With SG4, we obtain for InGa4P5 (R3m) (-2% uniaxial strain along [0001]) a strain energy of 4.048 meV atom⁻¹ and a uniaxial stress (tension positive) of -2.980 GPa.
Calculations on AlIn2ScN4 (R3m) (under biaxial strain of -1% in the (0001) plane) with GGA-PBEsol yield a strain energy of 3.515 meV atom⁻¹ and a ⟨σ∥⟩ (tension positive) of -4.836 GPa.
Calculations on ordered In0.4Al0.6N (R3m) ((0001) biaxial strain, ε∥ = +2%, ε⊥ = 0) with r2SCAN meta-GGA yield a strain energy of 12.32 meV atom⁻¹ and a ⟨σ∥⟩ (tension positive) of 7.636 GPa.
With DFT-LDA, we obtain for Al2SSe2 (Cc) (-2% biaxial strain in the (010) plane) a strain energy of 4.787 meV atom⁻¹ and a ⟨σ∥⟩ (tension positive) of -1.669 GPa.
Calculations on H4PbNCl3 (R3) (under +1.12% shear between [1-100] and [0001]) with GGA-PBEsol yield a strain energy of 0.074 meV atom⁻¹ and a shear stress of 0.112 GPa.
With SCAN+rVV10, we obtain for MgO (P4_2/mnm) (uniaxial strain ε = -1% along [110]) a strain energy of 0.872 meV atom⁻¹ and a uniaxial stress (tension positive) of -1.388 GPa.
With HISS, we obtain for Al2Co3V (P4/mmm) (uniaxial strain ε = +1.2% along [001]) (remark: doubtful) a strain energy of 0.077 meV atom⁻¹ and a uniaxial stress (tension positive) of 0.492 GPa.
With r2SCAN+D4, we obtain for LiTlS (P3m1) (+1.12% shear strain between [0001] and [1-100]) a strain energy of 0.036 meV atom⁻¹ and a shear stress of 0.045 GPa.
With r2SCAN meta-GGA, we obtain for InTi2C (P6_3/mmc) ((10-10) biaxial strain, ε∥ = +3.6%, ε⊥ = 0) (remark: doubtful: two programs disagree under PBEsol) a strain energy of 37.21 meV atom⁻¹.
With r2SCAN meta-GGA, we obtain for wurtzite InP (under +1.5% shear between [11-20] and [0001]) a strain energy of 0.510 meV atom⁻¹ and a shear stress of 0.423 GPa.
With DFT-LDA, we obtain for Li2GeSe3 (Imm2) (under biaxial strain of +2% in the (001) plane) a strain energy of 2.158 meV atom⁻¹ and a ⟨σ∥⟩ (tension positive) of 0.824 GPa.
Calculations on MgLu2GeO6 (R3) (+1.2% biaxial strain in the (0001) plane) with SevenNet-0 (machine-learned potential) yield a strain energy of 3.539 meV atom⁻¹ and a ⟨σ∥⟩ (tension positive) of 4.075 GPa.
Calculations on 27R-SiC (R3m) (+1.6% biaxial strain in the (0001) plane) with MACE-MPA-0+D3(BJ) (machine-learned potential) yield a strain energy of 9.443 meV atom⁻¹ and a ⟨σ∥⟩ (tension positive) of 8.930 GPa.
With Hartree-Fock+SOC, we obtain for TaP (I4_1md) (under biaxial strain of -0.8% in the (001) plane) a strain energy of 3.309 meV atom⁻¹ and a ⟨σ∥⟩ (tension positive) of -4.461 GPa.
With DFT-LDA, we obtain for zinc-blende MgSe (F-43m) (+2.4% biaxial strain in the (001) plane, other dimensions held) a strain energy of 9.101 meV atom⁻¹ and a ⟨σ∥⟩ (tension positive) of 2.354 GPa.
With SevenNet-l3i5 (machine-learned potential), we obtain for Ag3SO4F (P-43m) (ε = -3% along [110], all other strain components zero) a strain energy of 2.999 meV atom⁻¹ and a uniaxial stress (tension positive) of -2.294 GPa.
Calculations on AcScTeO6 (P312) (-2% uniaxial strain along [0001]) with revTPSS yield a strain energy of 2.215 meV atom⁻¹ and a uniaxial stress (tension positive) of -2.066 GPa.
With Tersoff (force field), we obtain for beta-cristobalite SiO2 (I-42d) (+2% uniaxial strain along [100]) a strain energy of 1.500 meV atom⁻¹ and a uniaxial stress (tension positive) of 1.541 GPa.
With PET-OMat-S (machine-learned potential), we obtain for chalcopyrite GaAgS2 (under biaxial strain of -3% in the (110) plane) a strain energy of 12.22 meV atom⁻¹ and a ⟨σ∥⟩ (tension positive) of -3.001 GPa.
With GGA-PBEsol, we obtain for MgPbSn2Te4 (P2/m) (+4.5% biaxial strain in the (001) plane, other dimensions held) a strain energy of 35.14 meV atom⁻¹ and a ⟨σ∥⟩ (tension positive) of 3.758 GPa.
Calculations on Ga4NP2As (I-42m) (+1.8% shear strain between [110] and [001]) with r2SCAN meta-GGA yield a strain energy of 1.521 meV atom⁻¹ and a shear stress of 1.494 GPa.
With r2SCAN+rVV10, we obtain for In2Ga3As2Sb3 (R3m) (+1% biaxial strain in the (10-10) plane) a strain energy of 1.744 meV atom⁻¹ and a ⟨σ∥⟩ (tension positive) of 1.038 GPa.
With DFT-LDA, we obtain for cubic BaSi2 (under biaxial strain of -2% in the (111) plane) a strain energy of 8.821 meV atom⁻¹ and a ⟨σ∥⟩ (tension positive) of -3.039 GPa.
Calculations on AgRbCsSb (Ama2) (under biaxial strain of +3% in the (001) plane) with PET-OMAD-S (machine-learned potential) yield a strain energy of 7.607 meV atom⁻¹ and a ⟨σ∥⟩ (tension positive) of 0.977 GPa.